First-principles data

compound & case & theory & remark & q$_{Bader}$ of the reacting Hf atom at the transition state [e] & q$_{Bader}$ of the reacting H atom at the transition state [e] \\
\hline
amorphous HfO$_{2}$ surface with an OH density of 6.7 nm⁻² & reaction C6H11O* + H2O → C6H12O + OH* at a full inhibitor layer of 3-hexyne (bound by hexyne + H* → C6H11*; 2.5 per nm²), 1.19 nm² of surface per supercell & r²SCAN+rVV10 & one patch of a glass that a learned potential made & 2.74 & 0.63 \\